HSE gives cubic NbGe in P213 a calculated band gap of 0.00 eV.
GGA-PBEsol gives a (010)-oriented surface of monoclinic Zn4HgSeTe4 in Cm (thickness t = 8.6 Å) a calculated band gap of 1.53 eV.
TASK predicts that an isolated sheet of monoclinic GaIn3Se4 in Cm (2L) has a calculated band gap of 2.11 eV.
GGA-PBEsol gives a thin (100)-oriented layer of HfScMg (thickness ≈ 8 Å, Ag substituted for the outermost Mg) a calculated band gap of 0.00 eV.